Calculated properties

formula; space group; method; result
trigonal lithium cadmium oxide (Li2CdO2); P-3m1, trigonal; r2SCAN shifted to the HSE06 gap; "threshold energy for direct absorption of 1 per micrometer 4.04 eV; calculated absorption onset energy minus bandgap 0.43 eV; threshold energy for direct absorption of 10 per micrometer 4.53 eV; direct optical absorption coefficient α at λ = 589 nm 0.00 per μm; ideal solar cell efficiency η (thickness L = 0.5 μm, direct absorption) 0.0 %"
tetragonal KNaLaNbO5; P4/nmm, tetragonal; r2SCAN + SOC; "valence-band spin splitting 0.00 meV; coefficient α of the SOC-induced valence-band spin splitting 0.00 eV Å; conduction-band spin splitting Δc 0.00 meV; k-linear conduction-band spin-splitting coefficient 0.00 eV Å"